compound	symmetry	functional	result
LaCuAl5 intermetallic	P4/mmm, no. 123	r²SCAN	λ at the reflectance dip 690 nm; R at the reflectance dip 57 %
barium magnesium bismuth antimonide (BaMgBiSb)	I4/mmm, no. 139	r²SCAN+rVV10	ΔHf -0.83 eV atom⁻¹
YPd6Sn4 intermetallic	P-6m2, no. 187	r²SCAN	nearest-neighbour Pd–Sn distance 2.60 Å; nearest-neighbour Y–Sn distance 3.25 Å
BaFe2(PO4)2	P1	r²SCAN+U	nearest-neighbour P–O distance 1.51 Å; nearest-neighbour Fe–O distance 2.06 Å; nearest-neighbour Ba–O distance 2.86 Å